First-principles data

r2SCAN gives Sc3BO6 in Cmc21 a Sc RMS displacement per axis at 298 K of 0.065 angstrom, a B RMS displacement per axis at 298 K of 0.065 angstrom and an O RMS displacement per axis at 298 K of 0.070 angstrom.
r2SCAN gives LiPrO2 in P21/c (at T = 300 K) a single-grain lattice thermal conductivity κl (a axis, 100 nm grain) of 2.2 W/(m·K), an intragrain lattice thermal conductivity along b for a grain size of 100 nm of 2.0 W/(m·K) and a c-axis lattice thermal conductivity of a single 100 nm grain of 2.2 W/(m·K).
r2SCAN gives InTaF6 in P1 a frequency of the strongest IR mode of 550 1/cm, an intensity of the strongest IR band of 630 km/mol, a sum of IR intensities of 2531 km/mol and a frequency of the highest polar LO mode of 681 1/cm.
r2SCAN+U predicts that Cr(BF4)F in C2/c (remark: without LO-TO splitting) has an ω_max(Γ) of 1154 1/cm.